First-principles data

| formula | space group | theory | result |
|---|---|---|---|
| GaAuCa | Pnma, no. 62 | r2SCAN | DOS at E_F with SOC 0.42 per eV per atom |
| Ir2ScY | P4/mmm, no. 123 | r2SCAN | DOS at E_F with SOC 0.29 per eV per atom; cohesive energy including spin-orbit coupling 6.16 eV per atom |
| Zn6TaZr2 | P6/mmm, no. 191 | r2SCAN | DOS at E_F with SOC 0.68 per eV per atom; cohesive energy including spin-orbit coupling 3.27 eV per atom |
| AuCo2Y5 | I4/mcm, no. 140 | r2SCAN | DOS at E_F with SOC 0.78 per eV per atom |
| CoTa3B7 | Cmcm, no. 63 | r2SCAN | DOS at E_F with SOC 0.34 per eV per atom; cohesive energy including spin-orbit coupling 7.00 eV per atom |
| K6SnF12 | R-3 | r2SCAN | DOS at E_F with SOC 0.68 per eV per atom |
| Bi2Sn2Ba | I4/mmm, no. 139 | r2SCAN+rVV10 | DOS at E_F with SOC 0.44 per eV per atom |
| Ti2AlTe4 | C2/m, no. 12 | r2SCAN | DOS at E_F with SOC 0.43 per eV per atom |
| Ga6Ir5Rh | Cmmm, no. 65 | r2SCAN | DOS at E_F with SOC 0.31 per eV per atom |
| Pu2PdKS4 | Cmcm, no. 63 | r2SCAN | DOS at E_F with SOC 0.79 per eV per atom |
| Sn3Ti5Sc | P63/mcm, no. 193 | r2SCAN | DOS at E_F with SOC 0.52 per eV per atom |
| Sr3PdAu2 | Cmmm | r2SCAN | DOS at E_F with SOC 0.52 per eV per atom |
| Bi2Au2PdSb2 | C2/m, no. 12 | r2SCAN+rVV10 | DOS at E_F with SOC 0.42 per eV per atom |
| FeNi4Pt | Cmmm | r2SCAN | DOS at E_F with SOC 0.69 per eV per atom; cohesive energy including spin-orbit coupling 4.80 eV per atom |
| NiCuAu6 | I4/mmm | r2SCAN | DOS at E_F with SOC 0.41 per eV per atom |
| ZrPTe | P4/nmm, no. 129 | r2SCAN+rVV10 | DOS at E_F with SOC 0.23 per eV per atom |